With r²SCAN, we obtain for TiRhIr (space group P63/mmc) a 450 nm reflectance of 61 %, a 550 nm reflectance of 60 %, a 633 nm reflectance of 59 % and a 650 nm reflectance of 59 %.
Calculations on tetragonal Ag$_5$Sb$_4$ (space group I4/mmm, No. 139) with r²SCAN yield a 450 nm reflectance of 64 %, a 550 nm reflectance of 62 %, a 633 nm reflectance of 67 % and a 650 nm reflectance of 67 %.
Calculations on orthorhombic Ta$_4$Nb$_3$Au (space group Pmmm, No. 47) with r²SCAN yield a 450 nm reflectance of 52 %, a 550 nm reflectance of 57 %, a 633 nm reflectance of 64 % and a 650 nm reflectance of 65 %.
Calculations on monoclinic HfNb$_6$Mo$_2$ (space group C2/m, No. 12) with r²SCAN yield a 450 nm reflectance of 56 %, a 550 nm reflectance of 56 %, a 633 nm reflectance of 58 % and a 650 nm reflectance of 59 %.
Calculations on tetragonal Sr$_2$Ir$_4$ZnGe$_3$ (space group P$\bar{4}$m2, No. 115) with r²SCAN yield a 450 nm reflectance of 55 %, a 550 nm reflectance of 54 %, a 633 nm reflectance of 53 % and a 650 nm reflectance of 53 %.
With r²SCAN, we obtain for tetragonal La$_5$Ni$_2$Si (space group I4/mcm, No. 140) a 450 nm reflectance of 58 %, a 550 nm reflectance of 59 %, a 633 nm reflectance of 59 % and a 650 nm reflectance of 59 %.
Calculations on cubic ZnGaSn (space group F$\bar{4}$3m, No. 216) with r²SCAN yield a 450 nm reflectance of 84 %, a 550 nm reflectance of 86 %, a 633 nm reflectance of 85 % and a 650 nm reflectance of 84 %.
With r²SCAN, we obtain for trigonal Nb$_2$Ru (space group P$\bar{3}$m1, No. 164) a 450 nm reflectance of 63 %, a 550 nm reflectance of 67 %, a 633 nm reflectance of 68 % and a 650 nm reflectance of 69 %.
With r²SCAN, we obtain for orthorhombic Fe$_3$Cu (space group Cmmm, No. 65) a 450 nm reflectance of 50 %, a 550 nm reflectance of 55 %, a 633 nm reflectance of 59 % and a 650 nm reflectance of 59 %.
Calculations on orthorhombic PtZn$_2$ (space group Cmcm, No. 63) with r²SCAN yield a 450 nm reflectance of 53 %, a 550 nm reflectance of 60 %, a 633 nm reflectance of 64 % and a 650 nm reflectance of 64 %.
With r²SCAN, we obtain for tetragonal Ni$_4$Ir$_2$GaSi (space group P$\bar{4}$m2, No. 115) a 450 nm reflectance of 59 %, a 550 nm reflectance of 60 %, a 633 nm reflectance of 62 % and a 650 nm reflectance of 61 %.
With r²SCAN, we obtain for MgPd3Al3 (space group R-3m) a 450 nm reflectance of 36 %, a 550 nm reflectance of 61 %, a 633 nm reflectance of 82 % and a 650 nm reflectance of 83 %.
Calculations on rhombohedral CaMg$_2$Au$_4$Zn (space group R$\bar{3}$m, No. 166) with r²SCAN yield a 450 nm reflectance of 69 %, a 550 nm reflectance of 66 %, a 633 nm reflectance of 69 % and a 650 nm reflectance of 71 %.
Calculations on hexagonal MgCuGa (space group P$\bar{6}$2m, No. 189) with r²SCAN yield a 450 nm reflectance of 74 %, a 550 nm reflectance of 68 %, a 633 nm reflectance of 62 % and a 650 nm reflectance of 63 %.
With r²SCAN, we obtain for tetragonal MgTiAl$_2$ (space group P4/mmm, No. 123) a 450 nm reflectance of 50 %, a 550 nm reflectance of 52 %, a 633 nm reflectance of 52 % and a 650 nm reflectance of 51 %.
Calculations on orthorhombic LaMg$_5$Cu$_2$ (space group Immm, No. 71) with r²SCAN yield a 450 nm reflectance of 57 %, a 550 nm reflectance of 72 %, a 633 nm reflectance of 74 % and a 650 nm reflectance of 74 %.
Calculations on trigonal VW$_4$Mo (space group P$\bar{3}$m1, No. 164) with r²SCAN yield a 450 nm reflectance of 54 %, a 550 nm reflectance of 55 %, a 633 nm reflectance of 58 % and a 650 nm reflectance of 59 %.
With r²SCAN, we obtain for Sr2Ru2GeSi (space group P4mm) a 450 nm reflectance of 35 %, a 550 nm reflectance of 36 %, a 633 nm reflectance of 38 % and a 650 nm reflectance of 37 %.
With r²SCAN, we obtain for monoclinic Hf$_5$ZrN$_4$ (space group C2/m, No. 12) a 450 nm reflectance of 51 %, a 550 nm reflectance of 54 %, a 633 nm reflectance of 55 % and a 650 nm reflectance of 55 %.
With r²SCAN, we obtain for Pd4Ag (space group Immm) a 450 nm reflectance of 62 %, a 550 nm reflectance of 65 %, a 633 nm reflectance of 68 % and a 650 nm reflectance of 69 %.
Calculations on hexagonal LaSc$_3$ (space group P$\bar{6}$m2, No. 187) with r²SCAN yield a 450 nm reflectance of 62 %, a 550 nm reflectance of 62 %, a 633 nm reflectance of 65 % and a 650 nm reflectance of 65 %.
Calculations on hexagonal ZrPdAl (space group P6$_3$/mmc, No. 194) with r²SCAN yield a 450 nm reflectance of 55 %, a 550 nm reflectance of 54 %, a 633 nm reflectance of 58 % and a 650 nm reflectance of 59 %.
With r2SCAN+rVV10, we obtain for Ba3Ca2Sb4 (space group C2/m) a 450 nm reflectance of 39 %, a 550 nm reflectance of 40 %, a 633 nm reflectance of 37 % and a 650 nm reflectance of 36 %.
With r²SCAN, we obtain for tetragonal HfTiNi$_2$Cu$_2$Al$_2$ (space group P$\bar{4}$m2, No. 115) a 450 nm reflectance of 44 %, a 550 nm reflectance of 43 %, a 633 nm reflectance of 40 % and a 650 nm reflectance of 41 %.
With r²SCAN, we obtain for tetragonal Nb$_{14}$WAl (space group P4/mmm, No. 123) a 450 nm reflectance of 55 %, a 550 nm reflectance of 57 %, a 633 nm reflectance of 66 % and a 650 nm reflectance of 67 %.
With r²SCAN, we obtain for cubic La$_4$MgIn$_{12}$ (space group Im$\bar{3}$m, No. 229) a 450 nm reflectance of 62 %, a 550 nm reflectance of 69 %, a 633 nm reflectance of 69 % and a 650 nm reflectance of 70 %.
Calculations on rhombohedral Ba$_3$SrPd$_8$ (space group R3m, No. 160) with r²SCAN yield a 450 nm reflectance of 43 %, a 550 nm reflectance of 52 %, a 633 nm reflectance of 54 % and a 650 nm reflectance of 54 %.
With r²SCAN, we obtain for orthorhombic Rh$_2$InSi (space group Pmmn, No. 59) a 450 nm reflectance of 44 %, a 550 nm reflectance of 50 %, a 633 nm reflectance of 51 % and a 650 nm reflectance of 51 %.
With r²SCAN, we obtain for orthorhombic Sc$_2$Ru$_5$B$_4$ (space group Pbam, No. 55) a 450 nm reflectance of 51 %, a 550 nm reflectance of 51 %, a 633 nm reflectance of 49 % and a 650 nm reflectance of 49 %.
With r²SCAN, we obtain for orthorhombic Mg$_5$Pt$_2$ (space group Ibam, No. 72) a 450 nm reflectance of 61 %, a 550 nm reflectance of 69 %, a 633 nm reflectance of 75 % and a 650 nm reflectance of 76 %.
With r²SCAN, we obtain for orthorhombic Ti$_3$RhC (space group Imma, No. 74) a 450 nm reflectance of 47 %, a 550 nm reflectance of 46 %, a 633 nm reflectance of 49 % and a 650 nm reflectance of 49 %.
With r²SCAN, we obtain for Y3IrGe3 (space group C2/m) a 450 nm reflectance of 42 %, a 550 nm reflectance of 41 %, a 633 nm reflectance of 40 % and a 650 nm reflectance of 40 %.